HfO2 (space group #29), hafnium monovacancy (V_Hf), net spin 1 μB at charge -3 and 0 μB at charge -4, in a metastable form at charge -4 by DD-r2SCAN (remark: one charge is never the lowest (negative U); such barriers missed their lab check, and real ones can be far lower) → classical electron capture barrier at charge -3 from the configuration coordinate diagram 1.33 eV, Marcus barrier for conduction-band electron capture by the -3 charge state 1.25 eV, Marcus hole-capture barrier, q = -4 0.08 eV